Computed values

HfZrSn2As2 (P4mm) was studied in LAK, where its N(E) within ~0.2 eV of EF equals 0.428 states/eV per atom.

F6NbZn (P312) was studied in r²SCAN (remark: without LO-TO splitting), where its maximum zone-center phonon frequency (no LO-TO splitting) equals 615 1/cm.